Relaxed structures from a DFT study of interstitial Zn at the As core of the 90° Shockley partial in AlAs (F-43m)

They can include metastable forms and reference structures, such as a clean host or a free molecule. Learned potentials proposed many of the starting structures, and made any amorphous part.

The host after the guest has left (288 Al and 288 As atoms), relaxed in r2SCAN:
576
Lattice="19.6482 -19.728 0.0167 22.0094 19.728 -0.0284 0 0 16.0645" pbc="T T T"
As 15.658 -13.572 0.038
As 22.602 -13.564 0.035
Al 17.981 -12.751 0.037
Al 24.887 -12.687 0.015
As 17.973 -10.284 0.021
Al 13.312 -9.461 0.008
Al 20.297 -9.459 0.013
As 20.356 -6.996 0.004
Al 15.721 -6.181 0.004
Al 8.613 -6.127 0.022
As 8.531 -3.657 0.039
Al 31.908 -3.049 0.004
As 7.604 2.901 0.013
As 35.428 2.859 -0.002
Al 37.751 3.692 0.036
As 25.988 9.461 -0.016
Al 21.367 10.256 -0.018
Al 28.315 10.287 -0.019
As 21.344 12.712 -0.01
As 28.301 12.758 -0.005
Al 23.639 13.562 0.004
As 23.53 16.023 0.031
Al 18.913 16.803 0.01
As 20.389 -16.866 0.089
Al 22.688 -16.024 0.067
Al 3.82 -2.86 0.057
As 38.276 -0.461 0.098
Al 7.967 0.442 0.095
As 3.425 -0.415 0.166
Al 1.067 0.409 0.164
Al 14.051 0.626 0.165
As 32.41 -0.64 0.252
As 34.612 -0.67 1.522
Al 11.502 0.651 1.544
As 12.254 -3.612 1.88
Al 35.166 -3.074 1.893
As 10.93 2.987 1.944
Al 27.001 3.693 1.946
As 17.907 12.626 1.939
As 26.039 -13.508 2.007
Al 14.435 -12.801 2.042
Al 21.44 -12.752 2.042
As 14.462 -10.31 2.028
As 21.438 -10.29 2.023
As 28.322 -10.245 1.988
Al 16.798 -9.48 2.03
Al 30.634 -9.482 1.99
Al 9.81 -9.418 2.021
Al 23.747 -9.437 2.015
As 30.639 -7.053 1.988
As 16.861 -7.004 2.025
As 23.806 -6.982 2.004
As 9.835 -6.918 2.026
Al 32.959 -6.354 1.996
Al 19.205 -6.184 2.014
Al 12.188 -6.106 1.965
Al 26.12 -6.144 1.992
As 32.938 -3.946 2.002
As 19.347 -3.719 2.013
As 26.241 -3.69 1.986
Al 14.684 -2.871 1.981
Al 21.698 -2.875 1.996
Al 28.561 -2.868 1.983
As 15.177 -0.439 2.044
As 21.998 -0.423 1.995
As 28.809 -0.413 1.956
Al 17.501 0.4 1.994
Al 24.354 0.424 1.964
Al 31.115 0.409 2.034
As 31.663 2.83 1.974
As 4.202 2.874 2.049
As 17.73 2.85 1.987
As 24.64 2.878 1.972
Al 34.072 3.625 1.957
Al 20.049 3.683 1.987
Al 6.453 3.777 1.999
Al 13.207 3.825 1.995
As 20.159 6.137 1.985
As 34.094 6.111 1.972
As 13.268 6.247 1.988
As 27.101 6.164 1.972
Al 8.68 7.049 1.96
Al 15.59 6.978 1.982
Al 22.473 6.983 1.986
Al 29.447 6.97 1.957
As 15.607 9.411 1.97
As 22.518 9.444 1.992
As 29.493 9.458 1.981
Al 17.919 10.193 1.966
Al 24.832 10.286 1.995
As 24.816 12.752 2.011
Al 20.176 13.51 1.996
Al 27.132 13.595 2.011
As 20.072 15.967 2.012
Al 22.333 16.839 2.042
As 16.886 -16.9 2.106
Al 19.218 -16.058 2.098
As 19.125 -13.595 2.053
As 5.041 -3.665 2.063
Al 7.36 -2.791 2.084
Al 4.636 0.432 2.128
As 21.89 19.285 2.146
As 7.039 -0.337 2.218
Al 39.148 0.376 2.194
As 11.804 -0.42 3.747
Al 34.401 0.367 3.75
As 36.356 -3.921 3.872
Al 11.18 -2.812 3.944
Al 16.755 13.389 3.938
As 22.607 -13.565 4.047
Al 24.902 -12.711 4.03
As 10.968 -10.282 4.029
As 17.944 -10.337 4.035
As 24.893 -10.257 4.019
Al 20.272 -9.487 4.029
Al 13.299 -9.442 4.026
Al 27.197 -9.422 4.001
As 20.346 -7.02 4.019
As 27.24 -6.974 4
As 13.338 -6.943 4.005
Al 15.698 -6.159 4.028
Al 22.669 -6.165 4.011
Al 29.553 -6.176 3.995
Al 8.68 -6.028 4.04
As 15.803 -3.68 4.029
As 22.815 -3.707 4.005
As 29.63 -3.724 3.994
Al 18.195 -2.888 4.015
Al 25.144 -2.856 3.997
Al 31.937 -2.946 3.98
As 32.128 -0.483 4.027
As 18.52 -0.436 4.047
As 25.428 -0.404 3.995
Al 14.078 0.421 4.045
Al 20.879 0.404 4.013
Al 27.762 0.44 3.99
As 35.171 2.741 3.963
As 14.302 2.877 3.97
As 21.167 2.855 3.997
As 28.113 2.888 3.984
As 7.531 3.019 4.029
Al 16.613 3.683 3.992
Al 23.503 3.702 3.986
Al 30.484 3.691 3.98
Al 9.809 3.83 3.986
As 16.709 6.13 3.986
As 23.623 6.165 3.991
As 30.582 6.162 3.988
As 9.828 6.261 3.96
Al 12.129 7.038 3.994
Al 19.02 6.952 3.993
Al 25.953 7.002 3.985
Al 32.935 6.951 3.997
As 19.055 9.402 3.988
As 12.136 9.464 3.986
As 26.009 9.475 3.998
Al 14.461 10.184 3.987
Al 21.357 10.249 4
Al 28.339 10.318 3.993
As 14.463 12.604 3.979
As 21.327 12.707 4.012
As 28.357 12.808 4.007
Al 23.626 13.55 4.019
As 23.511 16.01 4.044
As 20.41 -16.869 4.095
Al 22.709 -16.022 4.076
As 15.579 -13.695 4.054
Al 17.917 -12.817 4.053
As 8.711 -3.503 4.058
Al 3.797 -2.869 4.065
As 3.432 -0.417 4.096
Al 1.073 0.404 4.129
Al 37.608 3.528 4.056
Al 18.935 16.704 4.062
As 38.071 -0.615 4.346
Al 8.028 0.626 4.309
Al 10.353 0.647 5.393
As 35.75 -0.647 5.496
Al 35.338 -3.062 5.883
As 10.948 2.97 5.948
As 14.456 -10.325 6.029
As 21.435 -10.292 6.037
As 28.341 -10.232 6.005
Al 16.791 -9.494 6.037
Al 9.812 -9.417 6.038
Al 23.745 -9.436 6.022
Al 30.652 -9.446 6.008
As 16.861 -7.018 6.024
As 23.806 -6.98 6.018
As 30.68 -7.007 5.996
As 9.836 -6.918 6.045
Al 32.996 -6.26 5.984
Al 19.202 -6.192 6.024
Al 12.187 -6.099 6.029
Al 26.122 -6.141 6.008
As 33.043 -3.82 5.952
As 19.345 -3.728 6.015
As 26.247 -3.686 6.007
As 12.249 -3.601 6.032
Al 21.694 -2.882 6.013
Al 28.566 -2.856 6.005
As 22 -0.43 6.014
As 28.836 -0.404 6.016
Al 24.332 0.432 6.009
Al 31.178 0.393 6.042
As 17.712 2.847 6.008
As 31.613 2.842 5.999
As 24.626 2.884 6.004
Al 34.02 3.574 6.001
Al 20.041 3.676 6.006
Al 26.975 3.719 6.002
Al 13.224 3.766 5.963
As 20.156 6.133 6.002
As 34.085 6.075 6.012
As 13.268 6.202 5.988
As 27.092 6.184 6.004
Al 15.586 6.957 5.993
Al 22.473 6.974 6.003
Al 29.431 7.006 6.002
Al 8.691 7.054 5.981
As 15.614 9.388 5.989
As 22.515 9.434 6.007
As 29.486 9.483 6.01
Al 17.911 10.217 5.995
Al 24.83 10.271 6.01
As 17.889 12.662 5.987
As 24.808 12.733 6.02
Al 20.178 13.502 6.035
Al 27.123 13.568 6.016
As 16.883 -16.942 6.085
Al 19.201 -16.064 6.084
As 19.118 -13.601 6.06
As 26.045 -13.5 6.05
Al 14.419 -12.819 6.051
Al 21.435 -12.755 6.051
As 5.02 -3.701 6.053
Al 7.327 -2.817 6.055
Al 14.662 -2.849 6.061
Al 4.495 0.423 6.128
Al 17.391 0.403 6.063
As 4.2 2.881 6.07
Al 6.459 3.782 6.059
As 20.072 15.949 6.087
Al 22.336 16.835 6.061
As 21.977 19.289 6.128
As 6.789 -0.408 6.165
As 14.993 -0.389 6.153
Al 39.232 0.33 6.286
As 10.339 -0.391 7.711
As 32.576 -0.484 7.802
Al 32.022 -2.886 7.948
Al 24.895 -12.676 8.042
As 10.968 -10.282 8.05
As 17.953 -10.314 8.049
As 24.897 -10.229 8.03
Al 13.307 -9.467 8.038
Al 20.281 -9.474 8.044
Al 27.206 -9.407 8.011
As 13.364 -6.983 8.016
As 20.347 -7.008 8.036
As 27.262 -6.957 8.008
Al 15.717 -6.185 8.035
Al 22.673 -6.162 8.028
Al 29.579 -6.154 8.002
As 36.323 -3.816 8.002
As 15.854 -3.718 8.029
As 22.814 -3.702 8.025
As 29.702 -3.702 7.98
Al 18.224 -2.9 8.03
Al 25.146 -2.852 8.018
Al 10.862 -2.818 7.96
As 18.566 -0.452 8.024
As 25.428 -0.399 8.027
Al 35.292 0.23 7.963
Al 20.903 0.403 8.026
Al 27.765 0.441 8.031
As 35.306 2.724 7.97
As 7.608 2.901 8.042
As 21.165 2.855 8.017
As 28.118 2.892 8.017
As 14.325 3.023 8.015
Al 37.675 3.588 8.046
Al 16.655 3.733 8.017
Al 23.499 3.701 8.022
Al 30.491 3.702 8.013
Al 9.843 3.813 7.954
As 9.831 6.246 7.984
As 16.723 6.17 8.011
As 23.615 6.161 8.017
As 30.583 6.171 8.018
Al 32.94 6.948 8.025
Al 12.135 7.022 7.994
Al 19.033 6.973 8.008
Al 25.944 6.992 8.024
As 19.063 9.42 8.006
As 12.142 9.455 7.993
As 25.989 9.458 8.025
Al 14.464 10.196 7.987
Al 21.368 10.25 8.02
Al 28.315 10.285 8.03
As 14.465 12.621 7.968
As 21.345 12.701 8.036
As 28.303 12.756 8.032
Al 16.739 13.468 7.995
Al 23.642 13.552 8.033
As 20.406 -16.865 8.087
Al 22.698 -16.016 8.082
As 15.609 -13.649 8.059
As 22.61 -13.556 8.057
Al 17.939 -12.79 8.065
Al 8.615 -6.127 8.056
As 8.534 -3.658 8.07
Al 3.829 -2.867 8.077
Al 1.133 0.412 8.135
Al 7.976 0.442 8.118
As 23.541 16.01 8.052
Al 18.9 16.843 8.08
As 3.471 -0.418 8.164
Al 14.05 0.627 8.198
As 37.984 -0.478 8.25
Al 11.501 0.654 9.571
Al 31.344 0.37 9.754
As 32.978 -3.931 9.942
As 12.252 -3.611 9.913
As 26.044 -13.503 10.034
As 28.329 -10.238 10.016
Al 30.641 -9.471 10.017
Al 23.76 -9.425 10.043
As 23.823 -6.97 10.032
As 30.654 -7.041 10.01
Al 32.973 -6.336 9.989
Al 19.206 -6.181 10.046
Al 12.187 -6.106 9.996
Al 26.14 -6.131 10.017
As 19.348 -3.717 10.047
As 26.282 -3.676 10.009
Al 14.682 -2.871 10.014
Al 21.699 -2.873 10.039
Al 28.613 -2.849 9.982
As 22.001 -0.421 10.05
As 28.972 -0.402 9.978
Al 17.494 0.401 10.032
As 31.714 2.813 9.972
As 17.727 2.851 10.024
As 24.641 2.881 10.034
As 10.93 2.99 9.976
Al 34.135 3.55 9.996
Al 20.045 3.686 10.025
Al 6.454 3.78 10.026
Al 13.207 3.83 10.027
As 20.157 6.141 10.017
As 34.122 6.061 10.02
As 27.101 6.168 10.036
As 13.27 6.253 10.021
Al 15.591 6.989 10.018
Al 22.472 6.983 10.026
Al 8.684 7.055 9.989
As 15.608 9.424 10.01
As 22.519 9.442 10.03
As 29.493 9.461 10.04
Al 17.912 10.23 10.01
Al 24.832 10.287 10.033
As 17.892 12.674 10.006
As 24.819 12.752 10.044
Al 20.176 13.526 10.033
Al 27.134 13.596 10.045
As 16.935 -16.88 10.079
Al 19.243 -16.033 10.089
As 19.147 -13.573 10.069
Al 14.446 -12.798 10.064
Al 21.457 -12.737 10.064
As 14.465 -10.307 10.053
As 21.451 -10.276 10.05
Al 16.801 -9.476 10.058
Al 9.812 -9.417 10.062
As 16.863 -7.001 10.055
As 9.834 -6.917 10.062
As 5.046 -3.665 10.091
Al 35.216 -3.073 10.063
Al 7.364 -2.79 10.112
As 15.171 -0.439 10.079
Al 4.657 0.438 10.14
Al 24.358 0.426 10.058
Al 39.323 0.391 10.092
As 4.203 2.877 10.07
Al 27.003 3.697 10.051
Al 29.448 6.973 10.051
As 20.083 15.979 10.053
Al 22.352 16.843 10.055
As 22.018 19.295 10.086
As 7.055 -0.334 10.243
As 34.832 -0.657 10.339
As 32.556 -0.625 11.608
As 11.789 -0.414 11.779
Al 31.961 -3.016 11.933
As 24.9 -10.253 12.048
Al 27.203 -9.42 12.03
As 20.367 -6.994 12.048
As 27.248 -6.974 12.026
As 13.339 -6.939 12.035
Al 29.56 -6.174 12.016
Al 22.691 -6.148 12.04
As 22.846 -3.693 12.033
As 29.636 -3.727 12.006
Al 18.195 -2.886 12.049
Al 11.176 -2.809 11.977
Al 25.183 -2.842 12.027
As 25.551 -0.401 12.029
As 28.193 2.845 12.039
As 35.458 2.837 12.002
As 14.297 2.879 12.003
As 21.163 2.856 12.033
Al 30.6 3.576 12.035
Al 16.606 3.687 12.025
Al 23.498 3.706 12.035
Al 9.806 3.834 12.017
As 16.705 6.136 12.021
As 30.628 6.083 12.043
As 23.619 6.169 12.031
As 9.829 6.267 11.991
Al 32.963 6.937 12.027
Al 19.017 6.955 12.022
Al 25.948 7.011 12.034
Al 12.13 7.05 12.025
As 19.055 9.405 12.015
As 12.141 9.479 12.017
As 26.007 9.483 12.038
Al 14.462 10.225 12.018
Al 21.356 10.255 12.033
Al 28.337 10.326 12.039
As 14.46 12.655 12.009
As 21.332 12.713 12.041
As 28.356 12.816 12.047
Al 16.757 13.457 12.027
Al 23.63 13.558 12.048
As 20.414 -16.855 12.106
Al 22.712 -16.017 12.1
As 15.667 -13.573 12.074
As 22.616 -13.558 12.073
Al 17.988 -12.749 12.078
Al 24.909 -12.708 12.059
As 10.977 -10.29 12.059
As 17.98 -10.284 12.064
Al 20.303 -9.456 12.058
Al 13.305 -9.437 12.053
Al 15.7 -6.155 12.058
Al 8.678 -6.022 12.074
As 36.362 -3.836 12.06
As 15.803 -3.678 12.061
As 8.706 -3.497 12.094
Al 3.807 -2.864 12.091
As 3.472 -0.41 12.113
As 18.515 -0.435 12.083
Al 1.13 0.422 12.111
Al 14.066 0.422 12.077
Al 20.873 0.405 12.055
Al 27.966 0.37 12.098
Al 36.083 0.428 12.09
As 7.526 3.023 12.062
Al 37.774 3.692 12.052
As 23.522 16.017 12.065
Al 18.945 16.817 12.062
As 38.367 -0.447 12.152
Al 8.011 0.628 12.351
Al 10.34 0.648 13.434
As 28.334 -10.238 14.039
Al 30.644 -9.45 14.04
As 23.817 -6.974 14.048
As 30.659 -7.014 14.033
Al 32.968 -6.256 14.025
Al 26.133 -6.138 14.035
As 32.963 -3.819 14.011
As 19.359 -3.717 14.044
As 26.276 -3.69 14.03
Al 21.711 -2.874 14.037
Al 35.209 -2.932 14.015
Al 28.587 -2.801 14.017
As 29.221 -0.451 14.031
As 35.017 -0.464 14.01
As 22.029 -0.425 14.034
Al 32.648 0.327 13.971
Al 24.379 0.419 14.014
As 31.914 2.736 14.013
As 17.705 2.847 14.039
As 24.65 2.878 14.029
As 10.942 2.971 13.981
Al 34.241 3.646 14.019
Al 20.033 3.676 14.035
Al 27.011 3.7 14.019
Al 13.218 3.769 13.995
As 20.152 6.131 14.028
As 34.165 6.128 14.035
As 13.264 6.206 14.02
As 27.103 6.171 14.031
Al 8.686 7.049 14.014
Al 15.58 6.971 14.025
Al 22.465 6.98 14.035
Al 29.451 6.972 14.023
As 15.607 9.407 14.021
As 22.513 9.44 14.037
As 29.494 9.461 14.038
Al 17.916 10.205 14.026
Al 24.825 10.283 14.043
As 17.907 12.644 14.021
As 16.937 -16.86 14.122
Al 19.252 -16.032 14.121
As 19.153 -13.569 14.093
As 26.039 -13.504 14.085
Al 14.482 -12.757 14.078
Al 21.462 -12.738 14.084
As 14.482 -10.279 14.062
As 21.45 -10.277 14.069
Al 16.817 -9.463 14.07
Al 9.812 -9.416 14.061
Al 23.757 -9.428 14.053
As 16.874 -6.994 14.056
As 9.835 -6.917 14.074
Al 19.217 -6.177 14.054
Al 12.187 -6.099 14.061
As 5.013 -3.689 14.093
As 12.246 -3.6 14.064
Al 14.659 -2.85 14.093
Al 7.32 -2.811 14.093
Al 17.382 0.403 14.093
As 4.184 2.882 14.11
Al 6.448 3.778 14.095
As 24.805 12.746 14.054
Al 20.18 13.528 14.051
Al 27.119 13.58 14.05
As 20.087 15.987 14.074
Al 22.359 16.846 14.084
As 22.083 19.307 14.13
As 6.769 -0.403 14.212
As 14.985 -0.39 14.183
Al 4.466 0.424 14.182
Al 39.406 0.427 14.167
As 10.333 -0.391 15.752
Al 27.877 0.375 15.903
Al 27.192 -9.426 16.047
As 27.232 -6.983 16.047
Al 29.543 -6.193 16.045
As 29.596 -3.752 16.033
As 36.335 -3.843 15.987
Al 10.86 -2.819 15.994
Al 25.16 -2.849 16.028
As 18.569 -0.451 16.046
As 25.488 -0.405 16.019
Al 20.908 0.402 16.037
Al 36.001 0.446 15.968
As 28.172 2.846 16.004
As 21.164 2.855 16.04
As 14.321 3.022 16.045
Al 30.572 3.594 15.977
Al 16.651 3.733 16.047
Al 23.499 3.699 16.031
Al 9.84 3.813 15.988
As 30.616 6.097 16.009
As 9.828 6.246 16.018
As 16.72 6.169 16.037
As 23.613 6.161 16.04
Al 12.133 7.023 16.028
Al 19.035 6.959 16.037
Al 25.942 6.994 16.036
Al 32.946 6.962 16.023
As 19.072 9.4 16.028
As 12.138 9.457 16.027
Al 14.458 10.21 16.024
As 14.451 12.642 16.014
Al 16.745 13.445 16.01
As 10.97 -10.272 16.071
As 24.885 -10.242 16.067
As 13.367 -6.979 16.05
Al 22.682 -6.155 16.057
As 15.856 -3.715 16.061
As 22.825 -3.698 16.051
Al 18.228 -2.898 16.058
